third transition state in the aqueous cleavage of the Si-O bond of Si(NH2)2(OH)-OSiH3 (a cluster model of silicon oxynitride) by HF2⁻ with NH4⁺, 3 further explicit waters, etchant at 1 mol/L, its parts already together, associative path; at this point: Si-F forms; ωB97M-V/SMD//B3LYP-D4; WBI of the Si–O bond to the leaving group 0.66; IAO partial charge of the central Si 1.87 e; IAO atomic charge on the departing O atom -1.03 e; Wiberg bond order of the Si–F bond being formed 0.11
the second transition state in the aqueous cleavage of the Si-O bond of Si(OH)2F-OSi(OH)3 (a cluster model of SiO2) by F⁻, 4 further explicit waters, etchant at 1 mol/L, associative path; at this point: Si-O breaks; ωB97M-V/SMD//B3LYP-D4; WBI of the Si–O bond to the leaving group 0.14; IAO partial charge of the central Si 2.01 e; IAO atomic charge on the departing O atom -1.04 e
second transition state of Si-O bond rupture in the wet etching of SiO2 by aqueous HF2⁻ (cluster model SiF3-OSiH3), 4 further explicit waters, etchant at 1 mol/L, associative path; at this point: Si-F forms and 3 H transfers; ωB97M-V/SMD//B3LYP-D4; WBI of the Si–O bond to the leaving group 0.61; IAO partial charge of the central Si 2.01 e; IAO atomic charge on the departing O atom -1.01 e; Wiberg bond order of the Si–F bond being formed 0.12
the second transition state in the aqueous cleavage of the Si-O bond of Si(NH2)3-OSiH3 (a cluster model of silicon oxynitride) by HF2⁻ with NH4⁺, 3 further explicit waters, etchant at 1 mol/L, its parts already together, associative path; at this point: H transfer; ωB97M-V/SMD//B3LYP-D4; WBI of the Si–O bond to the leaving group 0.67; IAO partial charge of the central Si 1.82 e; IAO atomic charge on the departing O atom -1.02 e
the fifth transition state in the aqueous cleavage of the Si-O bond of SiF3-OSi(OH)3 (a cluster model of SiO2) by F⁻, 6 further explicit waters, etchant at 1 mol/L, associative path; at this point: Si-O breaks; ωB97M-V/SMD//B3LYP-D4; WBI of the Si–O bond to the leaving group 0.14; IAO partial charge of the central Si 2.01 e; IAO atomic charge on the departing O atom -0.90 e
first transition state in the aqueous cleavage of the Si-O bond of SiF3-OSn(OH)3 (a cluster model of a silicate of Sn) by acid hydrolysis with H3O⁺, 3 further explicit waters, etchant at 1 mol/L, associative path; at this point: Si-O forms and H transfer; ωB97M-V/SMD//B3LYP-D4; WBI of the Si–O bond to the leaving group 0.76; IAO partial charge of the central Si 2.01 e; IAO atomic charge on the departing O atom -1.03 e; Wiberg bond order of the Si–O bond being formed 0.45
second transition state in the aqueous cleavage of the Si-O bond of Si(OH)3-OAl(OH)3⁻ (a cluster model of a silicate of Al) by water (helped by H3PO4), 3 further explicit waters, etchant at 1 mol/L, associative path; at this point: H transfer; ωB97M-V/SMD//B3LYP-D4; WBI of the Si–O bond to the leaving group 0.46
the second transition state in the aqueous cleavage of the Si-O bond of SiF-O at a corner of the cube Si8O12, whose other corners bear H (a cluster model of SiO2) by water, 3 further explicit waters, in pure water, associative path; at this point: Si-O breaks and 2 H transfers; ωB97M-V/SMD//B3LYP-D4; WBI of the Si–O bond to the leaving group 0.38; IAO partial charge of the central Si 1.92 e; IAO atomic charge on the departing O atom -0.92 e
fourth transition state in the aqueous cleavage of the Si-O bond of SiF3-OSi(OH)F2 (a cluster model of SiO2) by water (helped by H3PO4), 3 further explicit waters, etchant at 1 mol/L, associative path; at this point: Si-O breaks; ωB97M-V/SMD//B3LYP-D4; WBI of the Si–O bond to the leaving group 0.24; IAO partial charge of the central Si 2.07 e; IAO atomic charge on the departing O atom -0.88 e
third intermediate in breaking the Si-O bond of the SiO2 model cluster Si(OSiH3)(OH)2-OSiH3 with water, in water, 4 further explicit waters, in pure water, associative path; at this point: adduct; ωB97M-V/SMD//B3LYP-D4; WBI of the Si–O bond to the leaving group 0.30; IAO partial charge of the central Si 1.87 e; IAO atomic charge on the departing O atom -0.85 e
first transition state in the aqueous cleavage of the Si-O bond of Si(NH2)3-OSiH3 (a cluster model of silicon oxynitride) by HF with H3PO4, 3 further explicit waters, etchant at 1 mol/L, its parts already together, associative path; at this point: Si-F forms and H transfer; ωB97M-V/SMD//B3LYP-D4; WBI of the Si–O bond to the leaving group 0.71; IAO partial charge of the central Si 1.82 e; IAO atomic charge on the departing O atom -1.02 e; Wiberg bond order of the Si–F bond being formed 0.13
intermediate species in Si–O bond rupture via F⁻ attack on Si(OH)2F-OSiH3 (a molecular model of SiO2) in aqueous medium, 4 further explicit waters, etchant at 1 mol/L, associative path; at this point: adduct; ωB97M-V/SMD//B3LYP-D4; WBI of the Si–O bond to the leaving group 0.67; IAO partial charge of the central Si 1.95 e; IAO atomic charge on the departing O atom -1.03 e
second intermediate in the aqueous cleavage of the Si-O bond of Si((CH2)3NH2)(OH)2-OSiH3 (a cluster model of a low-k film or a silane's monolayer) by acid hydrolysis with H3O⁺, 3 further explicit waters, etchant at 1 mol/L, associative path; at this point: adduct; ωB97M-V/SMD//B3LYP-D4; WBI of the Si–O bond to the leaving group 0.53; IAO partial charge of the central Si 1.76 e; IAO atomic charge on the departing O atom -1.05 e
the third transition state in the aqueous cleavage of the Si-O bond of Si(OH)2F-OSiH3 (a cluster model of SiO2) by H3PO4, 6 further explicit waters, etchant at 1 mol/L, associative path; at this point: Si-O breaks; ωB97M-V/SMD//B3LYP-D4; WBI of the Si–O bond to the leaving group 0.18; IAO partial charge of the central Si 1.96 e; IAO atomic charge on the departing O atom -0.88 e
the third transition state in the aqueous cleavage of the Si-O bond of SiF3-OSi(OH)3 (a cluster model of SiO2) by acid hydrolysis with H3O⁺, 4 further explicit waters, etchant at 1 mol/L, associative path; at this point: H transfer; ωB97M-V/SMD//B3LYP-D4; WBI of the Si–O bond to the leaving group 0.44; IAO partial charge of the central Si 2.04 e; IAO atomic charge on the departing O atom -0.91 e
earliest intermediate in the cleavage of the Si-O bond joining Si(OSiH3)(OH)2 to OH (a SiO2 cluster model) by aqueous HF2⁻ accompanied by NH4⁺, 3 further explicit waters, etchant at 1 mol/L, its parts already together, associative path; at this point: adduct; ωB97M-V/SMD//B3LYP-D4; WBI of the Si–O bond to the leaving group 0.66; IAO partial charge of the central Si 1.90 e; IAO atomic charge on the departing O atom -0.88 e; new-bond Si–F Wiberg index 0.45